Calculated properties

We ran rev-vdW-DF2 on MoCpN adsorbed on Mo(110) and found that its minimum Mo-Mo bond length between adsorbate and surface is 2.44 angstrom, its d(C_ads–Mo_surf), shortest is 2.28 angstrom, its d(H_ads–Mo_surf), shortest is 2.13 angstrom, its d(N_ads–Mo_surf), shortest is 2.06 angstrom, its r$_{max}$(Mo–C), adsorbate-internal bonds is 2.45 angstrom and its r$_{max}$(C–C), adsorbate-internal bonds is 1.52 angstrom.

We ran LAK on r2SCAN geometries on an O atom (bonded to 2 In and 2 Zn; 3.80 Å from the defect) at interstitial H (charge -1; as a hydroxyl; nearest metals Zn at 2.3 Å, Zn at 2.5 Å, Zn at 2.6 Å, In at 2.7 Å and Zn at 3.0 Å) in amorphous indium-zinc oxide (1:3 In:Zn) (remark: such values missed their lab check; a learned potential made the glass; it may ionize in a larger cell; metals trap two of the electrons, and in HSE06 such forms are almost never as stable as charge +1) and found that its ¹⁷O quadrupole coupling constant (C_Q) is 3.07 MHz.

When electron-attachment-induced OH loss from gas-phase HNO$_{3}$ giving NO$_{2}$⁻ (parent molecule: nitric acid) is calculated with B2GP-PLYP-D3(BJ)//ωB97X-D3(BJ) (remark: not checked against measurements), the 0 K thermochemical limit for the reaction is -0.21 eV.

We ran r2SCAN + a Boltzmann size-effect model on C14 ScRu$_{2}$ ((0001) surface orientation, [11$\bar{2}$0] transport direction, no grain boundaries, purely diffuse surface scattering) (remark: not checked against measurements; its bulk resistivity comes from a calculation that missed its lab check) and found that its resistivity at 295 K for a film thickness of 5 nm is 85.4 uOhm cm, its resistivity at 295 K for a film thickness of 10 nm is 79.5 uOhm cm and its resistivity at 295 K for a film thickness of 20 nm is 76.8 uOhm cm.

When an O atom (of a hydroxyl; neighbours In at 2.27 Å (which has 4 O), In at 2.32 Å (5 O), In at 2.34 Å (5 O); H at 0.993 Å; 0.99 Å from the defect) at interstitial H (charge -1; as a hydroxyl; nearest metals In at 2.6 Å, In at 2.7 Å, In at 2.8 Å, In at 2.8 Å and In at 3.1 Å) in In$_{2}$O$_{3}$ (amorphous) is calculated with HSE06 on r2SCAN geometries (remark: such values missed their lab check; a learned potential made the glass; it may ionize in a larger cell; metals trap two of the electrons, and in HSE06 such forms are almost never as stable as charge +1; includes a lasting rearrangement of the glass), the ¹⁷O quadrupole coupling constant (C_Q) is -3.95 MHz and the electric field gradient asymmetry parameter is 0.63.

We ran optB88-vdW//rev-vdW-DF2 on Al(N(CH3)2)Br2 adsorbed on Al/Sc-terminated Al3Sc(111) (remark: the same calculation in rev-vdW-DF2 missed its lab check) and found that its surface binding energy of the adsorbate, E$_{b}$ (negative if bound) is -2.15 eV and its formation energy (reference states: Al(s), HBr(g), CH$_{4}$(g), NH$_{3}$(g), H$_{2}$(g)) is -2.96 eV.

We ran r2SCAN+rVV10 on a free-standing (101) film of 8 cation layers cut from polar orthorhombic (Pca21) HfO2 (polar axis c, 1×2 cell, with 3 × (F⁻ added on the positive face and O replaced by F on the negative face) per 73 Å² cell) (remark: not checked against measurements) and found that its mean bond length of F bound to 1 cation (at the polarization's negative face) is 1.92 Å, its mean Bader charge of F bound to 1 cation (at the polarization's negative face) is -0.70 e, its average M–F_2c bond length on the negative polar face is 2.14 angstrom, its mean QTAIM charge of F coordinated by 2 cations at the negative-polarization surface is -0.77 e, its average M–O_2c bond length on the negative polar face is 2.01 angstrom and its mean QTAIM charge of O coordinated by 2 cations at the negative-polarization surface is -1.31 e.

When the gas-phase dissociative electron attachment e⁻ + AcOEt → CH3C(O)OCH2⁻ + CH3 (parent molecule: ethyl acetate) is calculated with CCSD(T)//ωB97X-D3(BJ) (remark: not checked against measurements), the 0 K thermochemical limit for the reaction is 3.24 eV.

When a hydrogen atom occupying an oxygen lattice site (H$_{\mathrm{O}}$) in ordered PbZr$_{0.5}$Ti$_{0.5}$O$_{3}$ [R3m, No. 160] (9b site, 1 Ti and 1 Zr neighbors at an average distance of 2.05 Å) is calculated with r2SCAN, the d$_{NN}$(H–Ti) at q = +1 is 2.11 angstrom, the Δr(H) from the lattice site, q = +1 is 0.11 angstrom, the d$_{NN}$(H–Ti) at q = 0 is 2.00 angstrom, the Δr(H) from the lattice site, q = 0 is 0.10 angstrom, the d$_{NN}$(H–Ti) at q = -1 is 2.04 angstrom and the Δr(H) from the lattice site, q = -1 is 0.67 angstrom.

When Al adatom on fcc Cu(110), one per surface cell (surface cell area 108 Å²) is calculated with r2SCAN + Boltzmann transport (remark: this method missed its lab check), the surface diffuseness 1 − p (0 = fully specular) is 0.344, the one surface's contribution to (ρ − ρ$_{0}$)d in a thick film, averaged over all current directions is 4.52 μΩ cm nm, the thickness-normalised excess resistivity Δρ·d for one surface of a thick film, current in the [1$\bar{1}$0] direction is 3.60 μΩ cm nm, the thickness-normalised excess resistivity Δρ·d for one surface of a thick film, current in the [001] direction is 5.45 μΩ cm nm, the σ$_{diff}$ per defect is 25.4 Å² and the Δ(ρt)/n$_{d}$ with n$_{d}$ in nm⁻² (clean surface as reference) is 3.34 μΩ cm nm.

We ran B2GP-PLYP-D3(BJ)//ωB97X-D3(BJ) on the gas-phase dissociative ionization e⁻ + HfCl3(dmp) → HfCl3⁺ + dmp + 2 e⁻ (dmp: 3-dimethylaminopropyl) (remark: not checked against measurements) and found that its 0 K thermochemical limit for the reaction is 12.04 eV.

We ran r2SCAN on Br trapped at a vacancy of Ti in TiSi2 [Fddd] (Br next to 4 Ti and 10 Si, one Si atom moved from its own site to a site of Ti) and found that its lowest of the three local vibrational mode energies of Br (host atoms fixed) is 20 meV, its intermediate ħω of the three localized Br modes in a rigid host lattice is 22 meV and its energy of the highest of the three local vibrational modes of Br in a frozen host lattice is 23 meV.